Simulation summary

famatinite-type Cu3AsSe4, Mg_As, 1 in 4; r2SCAN; density of states within about 0.4 eV of the Fermi energy: 0.474 states/eV per atom
AlNb2Zr in P4/mmm; HSE06; density of states within about 0.4 eV of the Fermi energy: 0.735 states/eV per atom
Ta3NiS6 in P6322, neutral Ta vacancy (site 1 of 2), 40-atom cell; v2-sregTM; density of states within about 0.4 eV of the Fermi energy: 0.373 states/eV per atom; spin polarization ratio near the Fermi energy: 4.50 %; cell spin magnetic moment: 6.17 μB; maximum atom-resolved spin moment: 1.063 μB
AuV4SiB2 in Amm2; PBEsol; density of states within about 0.4 eV of the Fermi energy: 0.588 states/eV per atom
Co2Y7Te2 in Imm2, S_Te (8-fold site), 1 in 6; HSE06; density of states within about 0.4 eV of the Fermi energy: 0.619 states/eV per atom
AlZnPd4Zr2 in P-3m1, Fe_Pd (next to 4 Pd, 3 Zn and 4 Zr), 1 in 16; HSE06; density of states within about 0.4 eV of the Fermi energy: 0.461 states/eV per atom
Sc4AsS2 in P2_1/m, Ge_As, 1 in 4; LDA; density of states within about 0.4 eV of the Fermi energy: 0.628 states/eV per atom
TlVNb4 in Amm2; r2SCAN-L; density of states within about 0.4 eV of the Fermi energy: 0.942 states/eV per atom
AgCu2Pd6V3 in Cmmm; BEEF-vdW; density of states within about 0.4 eV of the Fermi energy: 0.931 states/eV per atom; mixing energy relative to VPd2Ag and VPd2Cu in the P4/mmm structure: 13.16 meV per atom
EuAg5 in P6/mmm, La substituting for Eu, 1 in 6; r2SCAN; density of states within about 0.4 eV of the Fermi energy: 0.988 states/eV per atom; spin polarization ratio near the Fermi energy: 59.97 %; cell spin magnetic moment: 37.04 μB; maximum atom-resolved spin moment: 6.963 μB
LaMnFeSi2 in I-4m2, neutral Fe vacancy, 25-atom cell; TASK; density of states within about 0.4 eV of the Fermi energy: 0.554 states/eV per atom; spin polarization ratio near the Fermi energy: -42.28 %; cell spin magnetic moment: 29.45 μB; maximum atom-resolved spin moment: 3.798 μB
SnZnCu2Se2Te2 in Fmm2, neutral v_Se, 32-atom cell; LDA; density of states within about 0.4 eV of the Fermi energy: 0.186 states/eV per atom
Ti3ZrN in Pm-3m; HSE06; density of states within about 0.4 eV of the Fermi energy: 0.737 states/eV per atom
RhCaSiN in P4/nmm, neutral v_Si, 32-atom cell; PBEsol; density of states within about 0.4 eV of the Fermi energy: 0.229 states/eV per atom
CoFe7 in P4/mmm; PBEsol+SOC; density of states within about 0.4 eV of the Fermi energy: 0.866 states/eV per atom; maximum atom-resolved spin moment: 2.358 μB; maximum magnitude of the site-projected orbital moment: 0.073 μB
Hf2Ge in I4/mcm, Ti substituting for Hf, 1 in 16; MS-B86bl; density of states within about 0.4 eV of the Fermi energy: 0.448 states/eV per atom
Ta4Hf3C7 in Cm, N_C (site 6 of 7), 1 in 21; PBEsol; density of states within about 0.4 eV of the Fermi energy: 0.268 states/eV per atom
YB4 in P4/mbm, S_B (site 2 of 3), 3.12% S; PBEsol; density of states within about 0.4 eV of the Fermi energy: 0.136 states/eV per atom
Mn2GeS4 in I4_1/amd, As_S, 1 in 16; optPBE-vdW; density of states within about 0.4 eV of the Fermi energy: 0.629 states/eV per atom; spin polarization ratio near the Fermi energy: -46.74 %; cell spin magnetic moment: 14.13 μB; maximum atom-resolved spin moment: 1.952 μB
L12 Al3Ti in Pm-3m, Ga_Al, 1 in 48; r2SCAN+SOC; density of states within about 0.4 eV of the Fermi energy: 0.501 states/eV per atom
Sn3In5Au4 in I-42m; HSE06; density of states within about 0.4 eV of the Fermi energy: 0.308 states/eV per atom
TiCr2 in Fd-3m, Hf substituting for Ti, 1 in 8; HSE06; density of states within about 0.4 eV of the Fermi energy: 0.404 states/eV per atom
Hf3Cu6Ga5 in C2/m; AM05; density of states within about 0.4 eV of the Fermi energy: 0.415 states/eV per atom
Hf5NbN6 in R32, Sn substituting for Hf (site 2 of 2), 20% Sn; r2SCAN; density of states within about 0.4 eV of the Fermi energy: 0.247 states/eV per atom
Co2Ru7Mo in Cm, neutral v_Co (site 1 of 2), 30-atom cell; HISS; density of states within about 0.4 eV of the Fermi energy: 0.689 states/eV per atom
GaNiMgSr in R3m; rev-vdW-DF2; density of states within about 0.4 eV of the Fermi energy: 0.653 states/eV per atom
L21 AlCo2Ti, Ge_Al, 1 in 8; LDA; density of states within about 0.4 eV of the Fermi energy: 0.707 states/eV per atom; spin polarization ratio near the Fermi energy: 18.51 %; cell spin magnetic moment: 7.272 μB; maximum atom-resolved spin moment: 0.529 μB
Pt2Co7Fe5 in C2/m, neutral Co_Fe (next to 8 Co), 28-atom cell; MS1; density of states within about 0.4 eV of the Fermi energy: 0.606 states/eV per atom; spin polarization ratio near the Fermi energy: -51.81 %; cell spin magnetic moment: 55.82 μB; maximum atom-resolved spin moment: 2.969 μB
A15 IrNb3, Sb_Ir, 12.5% Sb; r2SCAN; density of states within about 0.4 eV of the Fermi energy: 0.735 states/eV per atom
BaPbHfNbO6 in F-43m; HSE03; density of states within about 0.4 eV of the Fermi energy: 0.288 states/eV per atom
Zr3Rh2PdAl2In in Amm2; r2SCAN; density of states within about 0.4 eV of the Fermi energy: 0.453 states/eV per atom; mixing energy relative to Zr3Rh2PdAl3 and Zr3Rh2PdIn3 in the P-62m structure: -3.882 meV per atom
Ru2VMg in P4/mmm; PBEsol; density of states within about 0.4 eV of the Fermi energy: 0.725 states/eV per atom